Calculated properties

In7NAs6 (R3, no. 146) was studied in GGA-PBEsol, where its single-crystal elastic constant C44 equals 24.15 GPa, its ν_VRH equals 0.308, its empirical-model Hv equals 4.138 GPa, its speed of sound (longitudinal, polycrystalline) equals 4.123 km/s, its transverse sound velocity v_t of the polycrystalline aggregate equals 2.171 km/s and its Debye temperature (elastic) equals 244.4 K.
Ni5SiAs (P4/mmm, no. 123) was studied in PBEsol+SOC, where its near-Fermi-level density of states (DOS, window half-width ≈ 0.2 eV) equals 0.556 states/eV per atom.
MnGe4 (Im-3m, no. 229) was studied in TPSS, where its near-Fermi-level density of states (DOS, window half-width ≈ 0.4 eV) equals 0.570 states/eV per atom, its spin polarisation of the electronic states near the Fermi level equals 6.85 % and its largest local magnetic moment (spin contribution) equals 2.648 μB.
PbSnIn2 (F222, no. 22) was studied in MACE-MPA-0 (machine-learned potential), where its V/N equals 28.7 Å³ per atom.
Within r²SCAN, PtFeO3 (R-3, no. 148) (remark: not the ground state) is found to have a V/N of 10.9 Å³ per atom.
Within r²SCAN, AlGa5P2As4 (R3, no. 146) is found to have a V/N of 21.9 Å³ per atom.
Mg2AlNbO6 (R3) was studied in HSE06, where its calculated direct gap E_g,dir equals 5.629 eV and its harmonic mean of the directional hole effective masses equals 1.596 m_e.
V2RhC (R-3m) was studied in r²SCAN, where its basal-plane ρλ equals 5.737 10⁻¹⁶ Ω m² and its c-axis resistivity scaling figure of merit (ρ_0λ) equals 21.18 10⁻¹⁶ Ω m².
Within HSE06, Al3Pd4 (Immm, no. 71) is found to have a V/N of 14.7 Å³ per atom.
AgPdZr (P4/nmm, no. 129) was studied in vdW-DF (remark: doubtful: it includes the strain energy of another functional's geometry), where its formation enthalpy equals -0.37 eV atom⁻¹.
RbPBr6 (C2/m, no. 12) (ε_biax = +1.5% in the (001) plane) was studied in r2SCAN+D3(BJ), where its calculated band gap equals 0.84 eV.
W4Ta (R-3m, no. 166) (ε_biax = +2% in the (11-20) plane, all other strains zero) was studied in HISS, where its near-Fermi-level density of states (DOS, window half-width ≈ 0.2 eV) equals 0.297 states/eV per atom, its E_strain equals 28.14 meV atom⁻¹ and its average in-plane stress (tensile positive) equals 13.06 GPa.